Crystal & Symmetry & Case & Theory & Remark & Result \\
\hline
orthorhombic AgCu2PS4 & Pmn21 & +1.6% [010] uniaxial strain & GGA-PBEsol & without LO-TO splitting & highest Γ-point phonon frequency 490 cm⁻¹ \\
Sc2N & P-3m1 & - & HSE & - & calculated band-gap energy 0.00 eV \\
monoclinic HgZn2CdSSe3 & Cm & under biaxial strain of +1.5% in the (001) plane, other dimensions fixed & PET-OMat-S (machine-learned potential) & - & lowest zone-centre optic mode frequency (negative when imaginary) 29.15 cm⁻¹ \\
monoclinic Zr2MoS6 & C2/m & - & DFT-LDA & - & D(E) averaged from about 0.2 eV below to about 0.2 eV above EF 0.581 states/eV per atom; maximum spin magnetic moment on a single atom 0.000 μB \\
tetragonal In4AlAs5 & I-4m2 & in the In4AlP5 lattice & HSE & - & calculated direct band gap 1.457 eV \\
Mg2CdZnO4 & I-42m & - & r2SCAN+D3(BJ) & without LO-TO splitting & highest Γ-point phonon frequency 539 cm⁻¹ \\
tetragonal In2BP3 & I-4m2 & -3% [001] uniaxial strain & GGA-PBEsol & - & strain energy 5.903 meV atom⁻¹; tension-positive uniaxial stress -2.976 GPa \\
orthorhombic Ge2Sn4SiC & Amm2 & +1.6% [100] uniaxial strain & r2SCAN+D3(BJ)-ATM & - & cell volume per atom 25.0 A^3/atom \\